DFT results

Within PBEsol, the (1 1 0) surface of tetragonal IrPt₃Si₂ (P4̄m2, #115) is found to have a WF of 5.1 eV.

Within r2SCAN+rVV10, the (3 1 0) surface of orthorhombic AlOsSb (Cmce, #64) is found to have a WF of 4.4 eV.

Within r2SCAN, the (2 1 0) surface of orthorhombic P₂Zr (Pnma, #62) is found to have a WF of 4.1 eV.

Within r2SCAN, the (1 3 0) surface of tetragonal GeNa (I4₁/a, #88) is found to have a WF of 2.8 eV.